First-principles data

Formula & Symmetry & Method & Lowest zone-centre optic mode frequency (negative when imaginary) [1/cm] \\
\hline
HfZr3S2Se6 & Pm & PBE+D3(BJ) & 27.59 \\